DFT results

Crystal; Symmetry; Theory; Volume [Å^3/atom]
La5TlSeS3; Cm; DFT-PBEsol; 27